When Ca on Ga's site next to interstitial H in wurtzite GaN (P63mc) (charge +1, spin 1/2, about C1 symmetry, nucleus: N with 4 Ga at 1.92 to 1.96 Å, 2.92 Å from the atom with the most spin) is calculated with HSE06, the isotropic hyperfine parameter A$_{iso}$ of ¹⁴N is 3.51 MHz, the nitrogen-14 anisotropic hyperfine parameter (A∥ − a)/2 is 3.73 MHz, the ¹⁴N quadrupole coupling constant e²qQ/h is 0.36 MHz, the electric field gradient asymmetry parameter is 0.35, the atomic spin population (Voronoi partitioning) is 0.066 electrons and the s-orbital spin population in the atom's PAW sphere is 0.002 electrons.

We ran HSE06 on mercury substituting for silicon in zinc blende GeSi (an ordered alloy, charge -1, spin 1/2, about Cs symmetry, nucleus: Si with 4 Ge at 2.39 to 2.41 Å, 6.15 Å from the atom with the most spin, mean of 2 alike) (remark: sensitive to the k-mesh; the isotropic part lacks core polarization) and found that its ²⁹Si A-tensor principal component of least magnitude is -9.41 MHz, its intermediate-magnitude principal value of the ²⁹Si hyperfine tensor is -9.98 MHz and its ²⁹Si A-tensor eigenvalue of greatest magnitude is -21.3 MHz.

When an O atom (neighbours Zn at 2.11 Å (which has 4 O), In at 2.14 Å (6 O), In at 2.23 Å (5 O), In at 2.26 Å (5 O)) in amorphous In-Zn oxide (In:Zn = 1:1) (defect-free, quenched sample 7, 1 eV broadening, energy scale calibrated to ZnO's measured peak) is calculated with r2SCAN with half a core hole (remark: such values missed their lab check; a learned potential made the glass), the O K-edge absorption onset at a cross section of 0.25 Mb is 531.20 eV, the spectral centroid E$_{c}$ of the oxygen K-edge absorption in the range 528 to 548 eV is 538.27 eV, the oxygen K-edge absorption peak energy (1st of 3 peaks) is 533.8 eV, the O K-edge absorption peak energy (2nd of 3 peaks) is 537.6 eV and the O K-edge XANES peak position (peak 3 of 3) is 546.1 eV.

We ran HSE06 on an O vacancy near the interface of amorphous ZrO2 on amorphous Al2O3 (5.4 Å into the amorphous ZrO2 from interface 1) (remark: one site in one model; a metastable level; the glass itself may hold the carrier; a lower structure may be missing; this method missed its lab check) and found that its E(+2/+1) − E$_{V}$, with E$_{V}$ of amorphous ZrO$_{2}$ is 4.22 eV.

When the reaction RuO4* → RuO3* + O* on Ru(10-15) precovered with 8.9 NH per nm² (1.35 nm² cell) is calculated with rev-vdW-DF2 (remark: this method missed its lab check on clean surfaces' barriers; the layer rearranges into a higher form than its reference, and a lower one may exist; no saddle, as the path falls straight to the products; further bonds break past the saddle), the E$_{a}$ along the proposed path (from the adsorbed reactant) is 0.23 eV and the peak energy of the proposed reaction pathway with respect to the gaseous reactant is -4.22 eV.

When a Zn atom (bonded to 5 O; 3.11 Å from the defect) at interstitial H (charge -1; as H on metal; nearest metals Zn at 1.6 Å, Zn at 1.8 Å, Zn at 3.1 Å, Zn at 3.2 Å and Ga at 3.3 Å) in amorphous ternary oxide containing gallium and zinc in a mole ratio of 1 to 5 is calculated with r2SCAN (remark: such values missed their lab check; a learned potential made the glass; usually not the lowest form at this charge), the zinc-67 quadrupolar coupling C_Q is -21.2 MHz and the quadrupolar asymmetry parameter η$_{Q}$ is 0.81.

We ran r2SCAN on a-Sn-Zn-O (Sn:Zn = 1:1) containing an H_i defect (charge: -1, H–Sn bond: 1.77 Å, H–Zn bond: 2.02 Å, nearest O to H: 2.39 Å) (remark: a learned potential made the glass; this method's wavenumbers just missed their lab check) and found that its frequency of the highest harmonic H mode is 1716 1/cm and its QTAIM charge of H is -0.40 e.

When the band of the Si-N stretch of NH2 bonded to Si (3 modes per cell) on β-phase Si$_{3}$N$_{4}$ (10$\bar{1}$0) surface with areal densities of 4.5 NH$_{2}$/nm² and 4.5 NH/nm² (computational cell 1.3 nm² in area) is calculated with r2SCAN+rVV10 (remark: such values missed their lab check in r2SCAN+rVV10), the intensity-weighted average harmonic wavenumber is 866 1/cm and the harmonic wavenumber with deuterium substituted for hydrogen is 835 1/cm.

We ran LDA on r2SCAN+rVV10 geometries on a free-standing (010) film of 6 cation layers cut from non-polar orthorhombic (Pbcn) HfO2 (indexed on a 4.9 × 5.7 × 5.2 Å cell, with 1 H2O taken up on each face per 25 Å² cell) (remark: not checked against measurements; it may have no barrier to the lower form; sensitive to the arrangement of H; only metastable) and found that its abs(E$_{vac}$(top face) − E$_{vac}$(bottom face)) is 0.00 eV.

When the N_O defect near the Al$_{2}$O$_{3}$-on-Al$_{0.25}$Ga$_{0.75}$N(0001) interface (amorphous Al$_{2}$O$_{3}$ side of interface 1, 0.7 Å in, Al$_{0.25}$Ga$_{0.75}$N Ga face (0001), bonded to 2 Al + 1 Ga) is calculated with HISS (remark: one site in one model; shallow levels aren't counted), the energetically favoured charge state with E$_{F}$ at the top of the Al$_{0.25}$Ga$_{0.75}$N valence band is 3 e and the q(E$_{F}$ = E$_{CBM}$), Al$_{0.25}$Ga$_{0.75}$N is -1 e.

When gaseous C10H20ClN2Sb (SMILES CC(C)(C)[N]1C=C[N](C(C)(C)C)[Sb]1[Cl]) (from the crystal with space group Pbca, 8 formula units per primitive cell) is calculated with rev-vdW-DF2 (remark: the crystal's bond lengths may be wrong, to judge by measurements), the net dipole moment is 3.68 D, the harmonic wavenumber of the lowest-frequency vibrational mode is 44 1/cm, the mean distance between bonded antimony and chlorine atoms is 2.559 Å and the mean distance between bonded antimony and nitrogen atoms is 2.048 Å.

When the ligand transfer F* + AlCl(CH3)2 → Cl* + AlF(CH3)2, which hands Cl to the added Zr atom (originally bonded to 6 F) on β-ZrF$_{4}$(100) with one extra ZrF$_{4}$ unit (periodic surface cell, 1.54 nm² in area) is calculated with transition-state theory on HSE06-D3(BJ)//r2SCAN+rVV10 (remark: r2SCAN+rVV10 missed its lab check on barriers; a higher saddle may lie on the way; a lower path may exist; the products lie above the transition state; the saddle may be that of another motion), the log10 of the kinetic constant in s⁻¹ for the adsorbed molecule passing over the barrier at 150 °C is 7.8, the log10 of the kinetic constant in s⁻¹ for the adsorbed molecule passing over the barrier at 250 °C is 8.8 and the log10 of the kinetic constant in s⁻¹ for the adsorbed molecule passing over the barrier at 350 °C is 9.5.

We ran HSE06 on magnesium substituting for aluminum in theta-alumina (C2/m) (charge +1, spin 1, on the Al site with 6 O at a mean 1.93 Å, about Cs symmetry, nucleus: O with 3 Al at 1.76 to 1.90 Å, 2.95 Å from the atom with the most spin, mean of 2 alike) and found that its Fermi contact hyperfine coupling a$_{iso}$ of ¹⁷O is -3.04 MHz, its anisotropic ¹⁷O hyperfine coupling constant b (A∥ = a + 2b) is -3.30 MHz, its ¹⁷O nuclear quadrupole coupling e²Qq/h is 2.44 MHz, its electric field gradient asymmetry parameter is 0.25, its atomic spin population (Voronoi partitioning) is 0.036 electrons and its s-orbital spin population in the atom's PAW sphere is 0.001 electrons.

We ran HSE06 on gallium substituting for molybdenum in 3R-molybdenum disulfide (remark: a charge may not be stable; not checked against measurements) and found that its (−2/−3) thermodynamic transition level below the conduction band edge is 0.11 eV.

We ran HSE06 (partly with r2SCAN force constants) + T-matrix on selenium substituting for oxygen in cubic indium oxide (relaxed off-site Se, interstitial–vacancy-like configuration, defect charge +4) (remark: not checked against measurements; the defect's scattering is probably a little low; a charged defect's resonance can depend on the cell's size) and found that its lowest frequency of resonant phonon scattering, identified from phase shifts, sharp or broad is 1.7 THz.

When the aluminum–titanium complex (Al$_\text{Ga}$–Ti$_\text{Ga}$) in monoclinic gallium oxide (charge 0, spin 1/2, on the Ga site with 6 O at a mean 2.00 Å and the Ga site with 6 O at a mean 2.00 Å, about C1 symmetry, nucleus: Ga with 4 O at 1.82 to 1.86 Å, 3.33 Å from the atom with the most spin) is calculated with HSE06 (remark: rough, as it's sensitive to the k-mesh; the isotropic part lacks core polarization), the principal value of A(⁶⁹Ga) closest to zero is 39.2 MHz, the gallium-69 hyperfine parameter along the principal axis of second-strongest coupling is 39.8 MHz and the principal value of A(⁶⁹Ga) with the greatest magnitude is 43.4 MHz.